IrBaP [No. 198] by r²SCAN + spin-orbit coupling (remark: The undoped crystal's own electrons and holes change the coefficient by 10 μV/K or more up to 10²¹ per cm³ at 300 K, up to 10²¹ at 600 K and up to 10²¹ at 900 K, and the second set's often at heavier doping and lower temperature too. Those values, of which some even have their sign reversed, hang on the overlap, and on giving electrons and holes the same relaxation time. r2SCAN can close a real gap. HSE06 gives these bands no gap) => undoped carriers of each sign (300 K) 1.2e+21 per cm³, undoped carriers of each sign (600 K) 1.2e+21 per cm³, undoped carriers of each sign (900 K) 1.3e+21 per cm³
KNaV2O6 [C2/c] by DFT (r2SCAN) => mean on site force constant (K) 44 N/m, mean on site force constant (Na) 51 N/m, mean on site force constant (V) 794 N/m, mean on site force constant (O) 258 N/m